Simulation summary

With r2SCAN on r2SCAN+rVV10 geometries, we obtain for a vacuum-separated ZrO2 (110) slab containing 8 cation layers and constructed from the monoclinic structure (space group P21/c) (double-sided H2O adsorption, 2 per side per 39 Å² cell) (remark: not checked against measurements; sensitive to the arrangement of H) a magnitude of the difference between its faces' vacuum levels of 0.02 eV.

With LDA on r2SCAN+rVV10 geometries, we obtain for a free-standing (110) film of 4 cation layers cut from rutile (P42/mnm) TiO2 (2×1 cell, with 4 H2O taken up on each face per 38 Å² cell) (remark: not checked against measurements; some molecules are loosely bound and turn easily; sensitive to the arrangement of H) a magnitude of the difference between its faces' vacuum levels of 0.01 eV.

With PBEsol on r2SCAN+rVV10 geometries, we obtain for a free-standing (010) slab of polar orthorhombic (Pca21) Hf0.5Zr0.5O2 with 2 cation layers ([001] polar axis, Hf and Zr on alternating atomic planes, H2O adsorbed on both surfaces at 2 per 27 Å² each) (remark: not checked against measurements; sensitive to the arrangement of H) a magnitude of the difference between its faces' vacuum levels of 0.00 eV.

Calculations on a free-standing (001) film of 6 cation layers cut from monoclinic (P21/c) HfO2 (with 4 H2O taken up on each face per 26 Å² cell) with PBEsol on r2SCAN+rVV10 geometries (remark: not checked against measurements; some molecules are loosely bound and turn easily; sensitive to the arrangement of H) yield a magnitude of the difference between its faces' vacuum levels of 0.01 eV.